DD-PBE0 on HSE06 geometries gives Cr$_{\mathrm{Al}}$ in α-Al$_2$O$_3$ (charge -2, spin 5/2, about C3 symmetry, nucleus: Al with 6 O at 1.80 to 2.10 Å, 2.87 Å from the atom with the most spin, mean of 3 alike) (remark: the sign means little, as η is near 1) an aluminum-27 nuclear quadrupole coupling eQV_zz/h of -3.41 MHz.

r2SCAN on HSE06 geometries predicts that Co$_{\mathrm{Al}}$ in wurtzite AlN (charge 0, spin 2, about Cs symmetry, nucleus: Al with 4 N at 1.88 to 1.90 Å, 3.09 Å from the atom with the most spin) has an aluminum-27 nuclear quadrupole coupling eQV_zz/h of 1.81 MHz and a Voronoi spin population of the atom of 0.008 electrons.